Simulation summary

N2H4 adsorbed on Ru(0001) precovered with 1.3 PhEt per nm² (1.59 nm² cell, PhEt: ethylbenzene) was studied in optB88-vdW//rev-vdW-DF2 (remark: the same calculation in rev-vdW-DF2 missed its lab check on clean surfaces; the clean surface's cell may differ in width), where its change in adsorption energy from the clean surface (positive if weaker) equals 0.38 eV.
atomic O adsorbed on Mo(110) precovered with 1.7 (CH3)3CN per nm² (1.75 nm² cell) was studied in optB88-vdW//rev-vdW-DF2 (remark: the same calculation in rev-vdW-DF2 missed its lab check on clean surfaces; the clean surface's cell may differ in width), where its change in adsorption energy from the clean surface (positive if weaker) equals -0.07 eV.
Rh(CH3C(O)CHC(CH2)O)(C2H4)2 adsorbed on Rh(111) precovered with 15.9 Si per nm² (1.57 nm² cell) was studied in rev-vdW-DF2 (remark: this method missed its lab check on clean surfaces; it binds differently on the clean surface), where its change in adsorption energy from the clean surface (positive if weaker) equals 0.39 eV.
Within rev-vdW-DF2, H adatom on Ir(111) precovered with 5.0 O atoms per nm² (1.61 nm² cell) (remark: this method missed its lab check on clean surfaces; the clean surface's cell may differ in width) is found to have a change in adsorption energy from the clean surface (positive if weaker) of 0.10 eV.